Calculated properties

Ba2SnTiO6 in P4/mmm, started as Pmm2 by PBE → volume 14 Å^3/atom
Pb2TiSnO6 in Amm2, #38 by PBEsol → formation energy per atom -1.9 eV/atom
MoRu3 in P3m1, #156, under uniaxial strain of +2% in the [0001] direction by r2SCAN → average transverse strain -0.436 %
PtNi3GeSi3 in Pm, #6, under uniaxial strain of +1.2% in the [010] direction by PBEsol → volume 13 Å^3/atom
ordered Sn0.5Ge0.5O in P4/nmm, #129, +0.8% biaxial strain parallel to (001) by r2SCAN+rVV10 → computed bandgap energy 1.0 eV
Pb4Ge3Sn in R3m by PBE → D(E) averaged from about 0.2 eV below to about 0.2 eV above E_F 0.202 states/eV per atom
RbLuO2 in R-3m, #166 by PBEsol → hole effective mass m_h* harmonically averaged over directions 0.918 mₑ
InAl5N6 in P3m1, #156, at p = 10 GPa by SCAN → computed direct gap E_g,dir 1.904 eV
Cd3Zn3STe5 in Cm, #8 by PET-OMAD-S (machine-learned potential) (remark: without LO-TO splitting) → ω_max(Γ) 263 cm⁻¹
Sn5Ge3O8 in Cm by rVV10 → conduction-band effective mass 0.31 mₑ
VPt2Se4Te2 in P-3m1, #164, at p = 4 GPa by MS2 → D(E) averaged from about 0.2 eV below to about 0.2 eV above E_F 0.316 states/eV per atom, spin polarization near the Fermi level 45.73 %, largest atomic spin magnetic moment 1.753 Bohr magnetons
CsEuCl3 in Pnma by PBE+U → volume 36 Å^3/atom